Calculated properties

the gas-phase dissociative electron attachment e⁻ + YOCl → YO + Cl⁻ by CCSD(T)//ωB97X-D3(BJ) (remark: not checked against measurements) -> reaction threshold energy from thermochemistry at 0 K 1.10 eV
gas-phase dissociative electron attachment e⁻ + ZrH(NHMe)3 → Zr(NHMe)3⁻ + H by r2SCAN-D4//ωB97X-D3(BJ) (remark: not checked against measurements) -> reaction threshold energy from thermochemistry at 0 K 3.02 eV
gas-phase ion-pair dissociation e⁻ + RhH(PF$_3$)$_3$ → Rh(PF$_3$)$_3$⁺ + H⁻ + e⁻ by B2GP-PLYP-D3(BJ)//ωB97X-D3(BJ) (remark: not checked against measurements) -> reaction threshold energy from thermochemistry at 0 K 10.05 eV
gas-phase dissociative ionization e⁻ + TaCl4(StBu) → TaCl4 + StBu⁺ (rearranged) + 2 e⁻ by r2SCAN-D4//ωB97X-D3(BJ) (remark: not checked against measurements) -> reaction threshold energy from thermochemistry at 0 K 9.03 eV
gas-phase dissociative ionization e⁻ + Al(NEtMe2) → Al + NEtMe2⁺ + 2 e⁻ by B2GP-PLYP-D3(BJ)//ωB97X-D3(BJ) (remark: not checked against measurements) -> reaction threshold energy from thermochemistry at 0 K 8.23 eV
gas-phase dissociative ionization e⁻ + MoO(acac) → MoO + acac⁺ (rearranged) + 2 e⁻, acac: acetylacetonato by ωB97M-V//ωB97X-D3(BJ) (remark: not checked against measurements; a ground state's spin is unsure) -> reaction threshold energy from thermochemistry at 0 K 13.38 eV
C⁺ + Cl + 2e⁻ channel of gas-phase CCl electron ionization by r2SCAN-D4//ωB97X-D3(BJ) (remark: not checked against measurements) -> reaction threshold energy from thermochemistry at 0 K 15.97 eV
the gas-phase dissociative electron attachment e⁻ + SiHCl → SiCl⁻ + H by ωB97M-V//ωB97X-D3(BJ) (remark: not checked against measurements) -> reaction threshold energy from thermochemistry at 0 K 2.03 eV
electron-attachment-induced cleavage of vapor-phase HfH$_3$Cl into neutral HfH$_2$Cl and the atomic hydrogen anion by CCSD(T)//ωB97X-D3(BJ) (remark: not checked against measurements) -> reaction threshold energy from thermochemistry at 0 K 2.62 eV
NCO⁻ formation from MoCl$_5$(NCO) by gas-phase DEA with loss of neutral MoCl$_5$ by ωB97M-V//ωB97X-D3(BJ) (remark: not checked against measurements; far from the other functionals) -> reaction threshold energy from thermochemistry at 0 K -2.22 eV
gas-phase dissociative electron attachment e⁻ + Hf(NHMe)4 → Hf(NHMe)3 + NHMe⁻ by ωB97M-V//ωB97X-D3(BJ) (remark: not checked against measurements) -> reaction threshold energy from thermochemistry at 0 K 3.93 eV
the gas-phase dissociative ionization e⁻ + SeO(OH) → SeO⁺ + OH + 2 e⁻ by CCSD(T)//ωB97X-D3(BJ) (remark: not checked against measurements) -> reaction threshold energy from thermochemistry at 0 K 12.45 eV